Task: estimate the PBEsol result for SnMoO$_5$ (tin molybdenum oxide) in Amm2 (remark: doubtful).
Answer: density of states within about 0.2 eV of the Fermi level 0.124 states/eV per atom

Task: estimate the PBE+D3(BJ) result for AuInSn in I4mm (on the lattice of CuInSn) (remark: doubtful).
Answer: density of states within about 0.2 eV of the Fermi level 0.438 states/eV per atom and mean Fermi velocity 11.02 10⁵ m/s

Task: estimate the r2SCAN result for an atomically thin sheet of niobium(IV) selenide (in-plane strain: +2.4%, biaxial).
Answer: density of states within about 0.2 eV of the Fermi level 0.974 states/eV per atom, energy relative to the unstrained cell 14.40 meV/atom and mean in-plane stress, positive in tension 2.814 N/m

Q: What does PBEsol give for HfNb4C2N3 in R3m?
A: The density of states within about 0.2 eV of the Fermi level is 0.389 states/eV per atom.

Task: estimate the r2SCAN result for MoAl intermetallic in Cmmm ([100] axis strained by +4.5%, remaining dimensions unchanged).
Answer: density of states within about 0.2 eV of the Fermi level 0.607 states/eV per atom and uniaxial stress, positive in tension 11.33 GPa

Q: What does PBE give for Ga$_2$NP in P3m1 ((0001) plane strained biaxially by -1.5%)?
A: The density of states within about 0.2 eV of the Fermi level is 0.090 states/eV per atom, the energy relative to the unstrained cell is 5.491 meV/atom and the mean in-plane stress, positive in tension is -3.413 GPa.

Q: What does r2SCAN give for HfZr$_2$TiN$_4$ (hafnium zirconium titanium nitride) in P2/m ((001) plane strained biaxially by +2.4%)?
A: The density of states within about 0.2 eV of the Fermi level is 0.378 states/eV per atom, the energy relative to the unstrained cell is 17.76 meV/atom and the mean in-plane stress, positive in tension is 10.55 GPa.

Task: estimate the PBE result for CoCu$_2$ intermetallic in I4/mmm.
Answer: density of states within about 0.2 eV of the Fermi level 0.819 states/eV per atom, mean Fermi velocity 3.549 10⁵ m/s, spin polarisation near the Fermi level -62.15 % and largest spin moment on one atom 1.649 μB